DFT results

crystal, space group, case, theory, remark, result
ordered Ge0.75Si0.25O2, "P2/m, no. 10", (100) plane strained biaxially by +2%, GW (G₀W₀@PBE), -, computed min. direct gap 4.178 eV
Hf3V6W4As, P63/mmc, -, GGA-PBE, -, cell parameter a 8.377 angstrom; cell length c 7.978 angstrom
magnesium tin nitride (MgSnN2), "P3m1, no. 156", -, DFT-LDA, doubtful, G_Hill 65.17 GPa; E_VRH 166.8 GPa; second-order elastic constant C11 230.7 GPa; second-order elastic constant C12 95.81 GPa; second-order elastic constant C13 66.55 GPa; second-order elastic constant C33 218.4 GPa
Cu2CoO3, P21/m, -, PBE+U, -, formation energy -1.00 eV per atom
LiBiHf2O6, P4/mmm, on the lattice of LiBiTi2O6, GGA-PBEsol, -, computed min. direct gap 2.658 eV
InAgO, "Cmme, no. 67", -, PW91, "doubtful: the average over energy may be far from the value at the Fermi level itself, and can even change the other way", density of states within about 0.4 eV of the Fermi energy 0.135 states/eV per atom
lithium hexafluoroarsenate (LiAsF6), "R-3, no. 148", (0001) plane strained biaxially by +1.6%, PBE0@PBE, -, computed E_gap 9.01 eV
Zr3TaFe2B, "Fd-3m, no. 227", -, GGA-PBE, -, cell parameter a 12.32 angstrom